## gas-phase reaction Hf(NHtBu)(OMe)3 → Hf(NH2)(OMe)3 + Me2C=CH2
ωB97M(2)//PBE0-D3(BJ) results
remark: not checked against measurements
molar enthalpy of reaction, Δ_rH_m, at 298 K: 74.0 kJ mol⁻¹

## gas-phase ligand exchange Al(CH3)2Cl + AlCl3 → Al(CH3)Cl2 + Al(CH3)Cl2
r2SCAN-D4//ωB97X-D3(BJ) results
remark: not checked against measurements
H(products) − H(reactants) at 298 K: -18.2 kJ mol⁻¹

## gas-phase reaction SiH3Cl + H2O → SiH3(OH) + HCl
CCSD(T)//PBE0-D3(BJ) results
molar enthalpy of reaction, Δ_rH_m, at 298 K: 3.2 kJ mol⁻¹

## gas-phase abstraction Pt(CH3)2(cod) + H → Pt(CH2)(CH3)(cod) + H2, cod: 1,5-cyclooctadiene
PW6B95-D3(BJ)//ωB97X-D3(BJ) results
remark: the same calculation in ωB97M-V missed its lab check on transition metals' reaction enthalpies
H(products) − H(reactants) at 298 K: -30.3 kJ mol⁻¹

## gas-phase reaction CH2CHC(O)CHCHCCH → CH2CHCO + CHCHCCH
rev-vdW-DF2//PBE0-D3(BJ) results
remark: not checked against measurements
298 K enthalpy of reaction: 385.9 kJ mol⁻¹

## gas-phase reaction Al(hfac)(CH3)2 → Al(CF2C(O)CHC(CF3)O)(CH3) + CH3F, hfac: hexafluoroacetylacetonate
rev-vdW-DF2//PBE0-D3(BJ) results
remark: not checked against measurements
298 K enthalpy of reaction: 128.5 kJ mol⁻¹

## addition MoO₂Cl₂(g) + H₂(g) → Mo(OH)₂Cl₂(g)
PW6B95-D3(BJ)//ωB97X-D3(BJ) results
remark: not checked against measurements
H(products) − H(reactants) at 298 K: 13.1 kJ mol⁻¹

## gas-phase ligand exchange MoH2Cp2 + AlH3 → MoH3Cp + AlH2Cp
PBE0-D3(BJ)//ωB97X-D3(BJ) results
remark: not checked against measurements
H(products) − H(reactants) at 298 K: 234.2 kJ mol⁻¹

## gas-phase reaction VI4 + NH3 → VI3(NH2) + HI
CCSD(T)//PBE0-D3(BJ) results
remark: not checked against measurements; the program warned about an electronic state
molar enthalpy of reaction, Δ_rH_m, at 298 K: 31.6 kJ mol⁻¹

## gas-phase reaction Si(nPr)(OMe)3 + HF → Si(nPr)F(OMe)2 + MeOH
PBE0-D3(BJ) results
remark: not checked against measurements
molar enthalpy of reaction, Δ_rH_m, at 298 K: -41.5 kJ mol⁻¹
entropy of reaction, ΔS_rxn (T = 298 K, P = 1 bar): 23 J/(mol K)

## gas-phase reaction SnF4 + H2O → SnF3(OH) + HF
ωB97M(2)//PBE0-D3(BJ) results
remark: not checked against measurements
molar enthalpy of reaction, Δ_rH_m, at 298 K: 15.5 kJ mol⁻¹

## the gas-phase reaction Al(CH3CH(CH3)O)Cl2 → Al(CH3CH(CH3)O)Cl + Cl
r2SCAN-D4//PBE0-D3(BJ) results
remark: not checked against measurements
298 K enthalpy of reaction: 481.1 kJ mol⁻¹

## gas-phase reaction SnH3(nPr) → SnH4 + propene
ωB97M(2)//PBE0-D3(BJ) results
remark: not checked against measurements
molar enthalpy of reaction, Δ_rH_m, at 298 K: 95.9 kJ mol⁻¹

## gas-phase protolysis Rh(cod)Cp + HI → Rh(cod)I + CpH, cod: 1,5-cyclooctadiene
PW6B95-D3(BJ)//ωB97X-D3(BJ) results
remark: the same calculation in ωB97M-V missed its lab check on transition metals' reaction enthalpies
H(products) − H(reactants) at 298 K: 48.0 kJ mol⁻¹

## Ti(CH₃)Cl₃ + HCl → TiCl₄ + CH₄ (gas-phase protonolysis)
ωB97M-V//ωB97X-D3(BJ) results
remark: this method missed its lab check on transition metals' reaction enthalpies
H(products) − H(reactants) at 298 K: -147.7 kJ mol⁻¹
molar Gibbs energy change on reaction at 100 °C and a pressure of 1 bar: -139.2 kJ mol⁻¹
molar Gibbs energy change on reaction at 200 °C and a pressure of 1 bar: -136.5 kJ mol⁻¹
molar Gibbs energy change on reaction at 300 °C and a pressure of 1 bar: -133.5 kJ mol⁻¹
molar Gibbs energy change on reaction at 400 °C and a pressure of 1 bar: -130.3 kJ mol⁻¹

## gas-phase reaction Ga(NEtMe)3 → GaH(NEtMe)2 + MeN=CHMe
ωB97M-V//PBE0-D3(BJ) results
remark: not checked against measurements
molar enthalpy of reaction, Δ_rH_m, at 298 K: 87.4 kJ mol⁻¹
ΔG (298 K, 1 bar): 35 kJ mol⁻¹
ΔG (500 K, 1 bar): -3 kJ mol⁻¹
ΔG (700 K, 1 bar): -42 kJ mol⁻¹